gaseous SO2Br2, name: dibromodioxosulfur
functional: ωB97M-V//ωB97X-D3(BJ)
change in the cation's energy on relaxing from the neutral's geometry: -0.46 eV
change in the anion's energy on relaxing from the neutral's geometry: -1.43 eV

Si–H bond-breaking reaction of the model silicon cluster SiH(SiH3)2-H with water in the aqueous phase, associative mechanism, in pure water, 4 extra water molecules treated explicitly
functional: ωB97M-V/SMD//B3LYP-D4
remark: this method missed its lab check
Gibbs energy of the reactant complex relative to the separated reactants (25 °C): 24.7 kJ/mol
Gibbs energy of the intermediate relative to the separated reactants (adduct, 25 °C): 117.9 kJ/mol
Gibbs energy of the second transition state relative to the separated reactants (Si-H breaks and 2 H transfers, 25 °C): 123.9 kJ/mol
Gibbs energy of the product complex relative to the separated reactants (25 °C): -25.6 kJ/mol

amorphous SiO2 surface bearing 4.1 OH groups per nm², reaction O-H* + HfCp(NMe2)3 → O-Hf(C5H5)(NMe2)2* + HNMe2 (HfCp(NMe2)3 = (cyclopentadienyl)tris(dimethylamido)hafnium) at a full inhibitor layer of 1,2,4-triazole (bound by triazole + OH* → C2H2N3* + H2O; 3.4 per nm²), A = 1.45 nm² per cell
functional: HSE06-D3(BJ)//r²SCAN+rVV10
remark: not checked against measurements; from a constrained structure, not a true saddle; one patch of a glass that a learned potential made; the slab has a lower form
transition-state energy (relative to the separated reactants): 0.88 eV
activation barrier (from the adsorbed state): 1.78 eV
shift of the transition-state energy by the inhibitor (inhibited less uninhibited surface, each at its best site): 2.55 eV

non-crystalline InGaZnO4, O atom (bonded to 2 Ga and 1 Zn; 2.88 Å from the defect) at an O vacancy (charge 0; the missing O was bonded to 2 Ga and 1 Zn; nearest metals Ga at 2.3 Å, Zn at 2.7 Å, Ga at 3.1 Å, Ga at 3.2 Å and Zn at 3.5 Å)
functional: LAK on r²SCAN geometries
remark: such values missed their lab check; a learned potential made the glass; includes a lasting rearrangement of the glass
quadrupole coupling C_Q of ¹⁷O: 5.08 MHz